First-principles data

Crystal & Space group & System & Theory & Lowest Γ-point phonon frequency excluding acoustic modes (imaginary reported as negative) [cm^-1] \\
\hline
ordered Sn0.5Ge0.4Si0.1 & Imm2 & [001]–[100] shear strain: +0.75% & r2SCAN & 38.96 \\
Cu3Pd & R-3m & - & r2SCAN & -40.98 \\
Ca4OS3 & Pmn2_1 & [100]–[010] shear strain: +1.2% & r2SCAN & 44.21 \\
ordered Ta0.5Nb0.5As2 & Cm & - & GAM & 115.3 \\